Computed values

1. monoclinic MoTe2 (001) grown on WS2 (0001): r2SCAN+rVV10 (remark: this method failed a lab check: work of separation) work of separation 0.29 J/m²
2. Au/β-Ga2O3 (100) stack: r2SCAN with HSE06 band edges (remark: this method failed its lab check) electron barrier 0.82 eV, hole barrier 3.37 eV [lab value: Au on Ga2O3 (β): Schottky barrier for electrons 1.1 eV (n-type, e-beam evaporated contact, ideality factor 1.08, I-V)]
3. Se in place of Si at the interface of TiSi(010) on Si(110), 1.59×10¹⁴ per cm²: hybrid DFT (HSE06) (remark: an idealized interface; the same calculation in r2SCAN failed its lab check) shift of the electron barrier (doped less clean) -0.09 eV
4. ZrGa2 on 6H-SiC(000-1): r2SCAN with HSE06 band edges (remark: this method failed its lab check) electron barrier 1.35 eV, hole barrier 1.56 eV
5. PtSeS on MoSeTe: r2SCAN+rVV10 with HSE06 band edges (remark: this method failed a lab check: barrier for holes) hole barrier from the lower sheet into the upper 1.520 eV
6. amorphous Be0.6Hf0.4O1.4/4H-SiC gate stack: dielectric-dependent PBE0 (remark: a learned potential made the glass) theoretical insulator gap 6.953 eV
7. P63mc ZnO(10-10) on Pnma Ca2Sn(100): r2SCAN+rVV10 with HSE06 band edges valence offset (film less substrate) -3.08 eV, conduction offset (film less substrate) -0.93 eV
8. amorphous Be0.8Ta0.2O1.3 on GaN: dielectric-dependent PBE0 (remark: a learned potential made the glass) theoretical insulator gap 6.942 eV